Computed values

formula, space group, system, theory, atomic volume [Å3/atom]
ordered In0.5Al0.5N, "R3m, rhombohedral", at 1 GPa, PBEsol, 12.8
YSc3GaN5, "R3m, rhombohedral", -, r²SCAN, 11.6
CoTaSe2Te2, "P-6m2, hexagonal", -, r2SCAN+rVV10, 22.7
PdAu, "R-3m, rhombohedral", +1% biaxial strain in the (0001) plane, PET-OMAD-S (machine-learned potential), 15.8
MnFeNi2, "Pmmm, orthorhombic", -, PBE, 11.8
RbCdSb, "P4/nmm, tetragonal", -1.2% biaxial strain in the (001) plane, PET-OMAD-S+D3(BJ) (machine-learned potential), 30.2
BaPbHf2O6, "P4/mmm, tetragonal", +2.25% biaxial strain in the (110) plane, PBEsol, 14.5
LiLaSb2, P4/nmm, -2.25% biaxial strain in the (001) plane, PBEsol, 25.2
ordered Ge0.5Si0.5O2, "C222_1, orthorhombic", -, r²SCAN, 14.3
KBiHf2O6, "Pmm2, orthorhombic", +3% uniaxial strain along [100], PET-OMat-S (machine-learned potential), 14.6
ordered In0.75Ga0.25Se0.5S0.5, "R3m, rhombohedral", -, MACE-MPA-0+D3(BJ) (machine-learned potential), 27.1
AgTlSn2As4, I-4, at 3 GPa, PBE, 27.9